Computed values

According to rev-vdW-DF2, the (11-20) surface of Hg2Zn3S5 (R3m) (5.9 Å film) has an electron affinity (EA) of 4.3 eV.

According to PBE+D3(BJ), Ba4Cl5F3 (Pm) (remark: doubtful: the cell and its end members may not have kept one structure) has an energy relative to the composition-weighted average of BaF₂ and BaCl₂ in their Pnma forms of 26.18 meV atom⁻¹.

According to LDA, a (101̄0)-oriented surface of hexagonal Re₃Co intermetallic (P6₃/mmc) (slab thickness = 4.6 Å) has a work function Φ of 5.0 eV.

According to PBE+D3(BJ), an atomically thin sheet of monoclinic NbSnSe₂Te₂ (P2/m) (1-layer-thick film) has a ΔE_f of -0.3 eV per atom.

According to LDA, Ba4SeS7 (P1) has a longitudinal sound speed in the polycrystalline material of 3.819 km/s, a transverse sound velocity v_t of the polycrystalline aggregate of 1.772 km/s and a Debye temperature (elastic) of 196.3 K.

According to HSE06@PBE, a quartz-type GeO₂(0001) slab (slab thickness = 5.7 Å) has a theoretical electronic band gap of 3.9 eV. In the lab, bulk GeO2 (hexagonal, quartz type, P3121) shows a band gap of 6.6 eV.

According to SevenNet-l3i5 (machine-learned potential), rhombohedral lithium silver copper antimonide Li₄AgCuSb₂ (R3m) has a minimum optical phonon frequency ω_min at the Γ point (imaginary modes negative) of 40.96 1/cm.

At the LDA level, a trigonal CSi₃(112̄0) slab (P3m1) (slab thickness = 10.1 Å) (remark: doubtful: it includes the strain energy of another functional's geometry) shows a γ_surf of 0.8 J/m².

According to LDA, a tetragonal hafnium titanium oxide HfTiO₄(100) slab (I4̄m2) (slab thickness = 3.9 Å) has an ionization potential of 7.3 eV.

According to PET-OMat-S (machine-learned potential), trigonal chromium molybdenum tungsten nitride Cr₄Mo₃WN₈ (P3̄m1) has a ΔE_f of -0.5 eV per atom.

At the PET-OMAD-S (machine-learned potential) level, a neutral Ge vacancy in A15 Nb3Ge (Pm-3n) (32-atom cell, Nb-rich) shows a defect formation energy of 2.9 eV.

According to PBEsol, the (001) surface of MgCuAl2 (Cmcm) (7.1 Å film) has a work function Φ of 4.0 eV.

At the PBE level, neutral Sb on the Ge site (site 1 of 2) in monoclinic Ge₂Sb₂Te₅ (Cm) (36-atom supercell, referenced to the pure elements) shows a defect formation energy of 0.0 eV.

At the PBE level, orthorhombic Si₃CGe₂ (Imm2) shows a density of states within about 0.2 eV of the Fermi energy of 0.083 states/eV per atom.

According to WC, HfO2 (P42/nmc) has a theoretical electronic band gap of 4.5 eV. When HfO2 (phase not stated) is measured, the band gap is 6.0 eV (gate oxide).

At the PBE level, the neutral O vacancy in sinoite (Si₂N₂O) (30-atom supercell, referenced to the pure elements) (remark: doubtful: it includes the strain energy of another functional's geometry) shows a defect formation energy of 5.2 eV.

At the r2SCAN+SOC level, the (10-10) surface of Hf2ZrC3 (P-3m1) (11.3 Å film) (remark: doubtful: it includes the strain energy of another functional's geometry) shows a γ_surf of 4.2 J/m².

According to PET-OMAD-S+D3(BJ) (machine-learned potential), monoclinic Bi₄Sb₂Te₉ (C2/m) has a V/N of 31 Å³ per atom.

At the PBEsol level, a (110) slab of yttrium scandium nitride YSc₂N₃ (~9 Å thick ({100} of the parent cubic lattice)) shows an a-axis length of 4.628 angstrom, a unit-cell parameter b of 13.78 angstrom, an average nearest-neighbor distance of 2.205 angstrom and a thickness d from the bottommost to the topmost atom of 7.130 angstrom.

At the r2SCAN level, Hg-site Ga (site 1 of 4) in orthorhombic cadmium mercury telluride CdHg₃Te₄ (Pmm2) (1 of 12 replaced) shows an a-axis length of 4.625 angstrom, a unit-cell parameter b of 18.81 angstrom, a c of 6.512 angstrom, a ⟨d_NN⟩ (dopant site, 4-fold coordination) of 2.694 angstrom and a per-atom volume change ΔV/V_0 of -0.319 %.

At the PBE level, neutral Ni on the Co site in rhombohedral CoNiCu₄ intermetallic (R3̄m) (24 atoms/cell) shows a mean outward relaxation of the nearest neighbours around the defect of -0.009 angstrom and a max. displacement of host atoms of 0.009 angstrom.

According to PBE, an orthorhombic titanium oxide TiO₂(001) slab (Pnma) (slab thickness = 13.6 Å) has an electron affinity (EA) of 4.1 eV. When TiO2 (phase not stated) is measured, the electron affinity is 4.1 eV.

At the EAM (force field) level, W2Re (Fmmm) shows a V/N of 15 Å³ per atom.

At the r2SCAN level, the (100) surface of LaCoSi (P4/nmm) (10.0 Å film) shows a density of states within about 0.2 eV of the Fermi energy of 0.459 states/eV per atom.